{"compound": "HfZr7", "space_group": "Immm", "method": "r2SCAN", "C44 [GPa]": 43.3, "C55 [GPa]": 36.7, "C66 [GPa]": 44.7}
{"compound": "MgZnV2O6", "space_group": "Cm", "method": "r²SCAN+U", "C44 [GPa]": 73.5, "C55 [GPa]": 21.4, "C66 [GPa]": 25.9, "C15 [GPa]": 12.5, "C25 [GPa]": -2.0, "C35 [GPa]": 16.6}